First-principles data

crystal	symmetry	case	method	result
La<sub>8</sub>PtPd<sub>5</sub>	I-4	substitutional Au impurity at the Pd site (site 1 of 2), 1 in 10	r²SCAN	electronic density of states near the Fermi level (within about 0.4 eV) 0.969 states/eV per atom
ordered CaCuP<sub>0.5</sub>As<sub>0.5</sub> (11-20)	P-6m2	8.1 Å film	N12-SX	EA 2.44 eV
Cs<sub>2</sub>SnCl<sub>2</sub>At<sub>2</sub> (100)	I4/mmm	13.9 Å film	TM	EA 2.81 eV
AlB2-type BaGa<sub>2</sub>	P6/mmm	neutral Ba vacancy, 24-atom cell, Ba-rich	r²SCAN+SOC	defect formation enthalpy ΔH<sub>f</sub> 3.29 eV
Ag2HgSnS2Se2	P1	-	HSE	computed bandgap energy 0.68 eV
M-GdNbO<sub>4</sub>	-	-	vdW-DF-cx+U	highest spin magnetic moment among all atomic sites 6.842 Bohr magnetons
SiGe<sub>2</sub>Sb<sub>3</sub>Te<sub>9</sub>	Cm	-	DFT-LDA	electronic density of states near the Fermi level (within about 0.4 eV) 0.486 states/eV per atom
FeZn (110)	P4/mmm	8.9 Å film	PBEsol+DMFT	computed bandgap energy 0.00 eV
Zr<sub>2</sub>RuZn	P4/mmm	substitutional Os impurity at the Ru site, 1 in 8	GGA-PBEsol	substitutional energy 0.11 eV
RaMg<sub>2</sub>S<sub>3</sub> (010)	Immm	7.8 Å film	r²SCAN+D4	ionization energy 4.66 eV
V9Mo2	C2/m	-	MACE-MPA-0 (machine-learned potential)	bulk modulus 201 GPa
Ta2N	P-31m	Ba substituting for Ta, 1 in 18	r²SCAN	a 5.360 angstrom; lattice parameter c 5.004 angstrom; avg. dopant–NN distance (3 neighbors) 2.461 angstrom; per-atom volume change ΔV/V<sub>0</sub> 4.142 %